Simulation summary

We ran r2SCAN ΔSCF on r2SCAN+rVV10 geometries on a Cl atom (bonded to 2 Zr of the surface) of reacted GeCl4 (split into Cl3Ge (on O and Zr) and Cl (on Zr)) on pristine monoclinic ZrO2(-111) (adsorption density 0.75 nm⁻²) (remark: its lab check passed, but had no case like this; other products may be lower) and found that its Cl 2p3/2 binding energy (referenced to the vacuum level of the adsorbate-free surface, calibrated to one measured line) is 203.29 eV. When a Cl atom (in Cl3Mo; bonded to Mo, and to Ir of the surface; one of 2 alike) of the adsorbed product of the step MoCl4* → MoCl3* + Cl* (earlier: MoCl5 dissociates at its bond to Cl) on clean Ir(111) (adsorption density 0.98 nm⁻²) is calculated with r2SCAN ΔSCF on r2SCAN+rVV10 geometries (remark: its lab check passed, but had no case like this; the product may have lower forms), the Cl 2p3/2 binding energy (referenced to the Fermi level, calibrated to one measured line) is 198.37 eV.